| crystal | symmetry | case | theory | remark | result | experiment |
|---|---|---|---|---|---|---|
| CsTbS$_{2}$(11-20) surface | R-3m | 8.1 Å film | SevenNet-l3i5 (machine-learned potential) | - | E$_{surf}$ 0.4 J m⁻² | - |
| La$_{2}$Pt$_{2}$In(100) surface | P4/mbm | 3.9 Å film | PET-MAD-S 1.6 (machine-learned potential) | - | E$_{surf}$ 1.2 J m⁻² | - |
| Rb$_{2}$SbF$_{5}$ | Cmcm | - | HSE06 | - | cell volume per atom 20 Å³/atom | - |
| CeRuAsO(101) surface | P4/nmm | 10.8 Å film | PBEsol | - | E$_{surf}$ 1.5 J m⁻² | - |
| NiAuSn$_{3}$ | P2$_{1}$/c | - | PBEsol | - | cell volume per atom 20 Å³/atom | - |
| Cd$_{5}$HgTe$_{6}$ | R3 | - | PBEsol | - | theoretical largest gap near E$_{F}$ 0.405 eV; theoretical ε(lowest unoccupied) − ε(highest occupied) 0.405 eV | - |
| CaVB$_{4}$(11-20) surface | P6/mmm | 9.1 Å film | vdW-DF-cx | - | E$_{vac}$ − E$_{F}$ 3.5 eV | - |
| zircon (ZrSiO$_{4}$) | - | gallium at the zirconium position (GaZr), 1 in 6 | DSH | doubtful: the moment doesn't fit the electron count, so bands are partly filled on this k-mesh | theoretical largest gap near E$_{F}$ 5.830 eV; theoretical ε(lowest unoccupied) − ε(highest occupied) 0.000 eV; total spin magnetic moment of the cell 0.750 Bohr magnetons; largest on-site spin moment 0.097 Bohr magnetons | undoped ZrSiO4 (body-centred tetragonal, I41/amd): band gap = 6.5 eV (approximate experimental value) |